Q: What does PET-OMat-S (machine-learned potential) give for trigonal NbSiC2 (space group P3m1, #156)?
A: The shear modulus (Hill average) is 45.02 GPa, the Young's modulus (Hill average) is 125.0 GPa, the elastic constant C11 is 319.1 GPa, the elastic constant C12 is 109.7 GPa, the elastic constant C13 is 114.4 GPa and the elastic constant C33 is 380.4 GPa.